1. OsRb2O2F4 (C2/m, #12), element: F, hole: whole: r2SCAN, with a whole hole first-inflection energy of the fluorine K absorption edge with a full 1s core hole 684.8 eV, full-core-hole first-peak position in F 1s XAS 685.2 eV, F K-edge XANES first-peak cross section (full core hole) 0.618 Mb, energy of the strongest F K-edge peak (full core hole) 685.2 eV